Formula	Symmetry	System	Method	Remark	Result
TaVO5	P21/m	+2.4% biaxial strain in the (001) plane, other dimensions held	PBEsol	doubtful	ΔE vs. the undeformed cell 13.13 meV per atom
Cd2PI	R3m	-1.5% biaxial strain in the (0001) plane	LDA	-	ΔE vs. the undeformed cell 4.678 meV per atom; mean in-plane stress (negative in compression) -1.713 GPa